Computed values

| Formula | Symmetry | Case | Method | Remark | Substitution energy [eV] |
|---|---|---|---|---|---|
| α-Si3N4 | P31c | C substituting for N (site 4 of 4), 1 in 16 | MACE-MPA-0+D3(BJ) (machine-learned potential) | - | 3.24 |
| GeBi<sub>2</sub>Se<sub>4</sub> | R3m, No. 160 | germanium-site antimony, 1 in 4 | r2SCAN+rVV10 | - | 0.16 |
| ordered AlAs<sub>0.75</sub>P<sub>0.25</sub> | P-43m, No. 215 | aluminum-site zinc, 1 in 16 | DFT-r2SCAN | doubtful: it includes the strain energy of another functional's geometry | 1.47 |
| CoNiSi4 | P4/nmm | Ge substituting for Si (next to 2 Co, 2 Ni and 6 Si), 1 in 32 | DFT-PBE | doubtful: it includes the strain energy of another functional's geometry | 0.67 |
| LaZnSbS | P4/nmm, No. 129 | lanthanum-site zirconium, 1 in 8 | DFT-r2SCAN | - | 2.05 |
| KMgAs | P4/nmm, No. 129 | magnesium-site aluminum, 1 in 8 | PET-OMat-S+D3(BJ) (machine-learned potential) | - | 1.05 |
| LuCu<sub>5</sub> | F-43m, No. 216 | copper-site palladium (16-fold site), 1 in 20 | MACE-MPA-0 (machine-learned potential) | - | -1.10 |
| Sc<sub>5</sub>InN<sub>6</sub> | Cmmm, No. 65 | nitrogen-site sulfur (site 3 of 4), 1 in 12 | DFT-PBEsol | doubtful | 1.23 |
| ordered Hf<sub>0.5</sub>Ti<sub>0.5</sub>O<sub>2</sub> | Cm, No. 8 | titanium-site palladium (6-fold site), 1 in 8 | DFT-r2SCAN | doubtful: it includes the strain energy of another functional's geometry | 9.67 |
| LiPdGa<sub>2</sub> | Fm-3m, No. 225 | gallium-site germanium, 1 in 16 | revPBE | doubtful: it includes the strain energy of another functional's geometry | 0.42 |
| In<sub>2</sub>Ga<sub>3</sub>AlSbAs<sub>5</sub> | Cm, No. 8 | indium-site germanium (next to 2 As and 2 Sb), 1 in 6 | PBE+D3 | doubtful | 0.38 |
| CaMg3H8 | Immm | Au substituting for Mg (site 1 of 2), 1 in 6 | RPBE | - | 2.61 |
| KO3Br | R3m | Rb substituting for K, 1 in 7 | DFT-r2SCAN | - | -0.05 |
| zinc germanium nitride | R3m, No. 160 | zinc-site silver, 1 in 7 | DFT-PBE | - | 3.14 |
| cadmium sulfide | P6<sub>3</sub>mc, No. 186 | sulfur-site chlorine (site 2 of 4), 1 in 24 | DFT-r2SCAN | doubtful: it includes the strain energy of another functional's geometry | 0.66 |
| YOI | - | F substituting for O in a sheet, 1 in 8 | SevenNet-0 (machine-learned potential) | - | 0.56 |